Calculated properties

reaction Ru(EtCp)(dmpd)* → Ru(EtCp)* + dmpd* on Ru(10-15) precovered with 5.9 O per nm², 1.69 nm² cell, dmpd: 2,4-dimethylpentadienyl by RPBE//rev-vdW-DF2 (remark: the layer rearranges into a higher form than its reference, and a lower one may exist; the barrier may be far too high, as the path may not begin at the reactant's lowest pose; the search may have missed a lower arrangement of the layer) -> Ea from the adsorbed reactant 0.80 eV
the reaction Ir(EtCp)(CO)2* → Ir(cyclo[C(CHCH3)CHCHCHCH])(CO)2* + H* on Ir(111) precovered with 5.6 CO per nm², 1.61 nm² cell by rev-vdW-DF2 (remark: this method missed its lab check on clean surfaces' barriers) -> Ea from the adsorbed reactant 0.73 eV